Computed values

Formula, Symmetry, Method, Remark, Result
MgAuSn2, "Cmcm, no. 63", revTPSS, doubtful: it includes the strain energy of another functional's geometry, formation enthalpy -0.23 eV per atom
Na4Cu2PSb, Amm2, PET-OMat-S (machine-learned potential), -, modulus of rigidity (Hill average) 15.18 GPa; Young's modulus (Voigt–Reuss–Hill average) 38.74 GPa; polycrystalline Poisson's ratio ν (Hill average) 0.276; longitudinal wave speed cL in a polycrystal 3.775 km/s; transverse sound velocity vt of the polycrystalline aggregate 2.099 km/s; elastic-constant Debye temperature TD 246.9 K